{"compound": "yttrium monosilicide (YSi)", "space_group": "Cmcm, #63", "system": "Va_{Si} defect", "method": "RPBE + dilute-defect thermodynamics", "remark": "not checked against measurements; it's magnetic in only some functionals", "effective defect formation energy in the stoichiometric compound at low temperature [eV]": 1.93}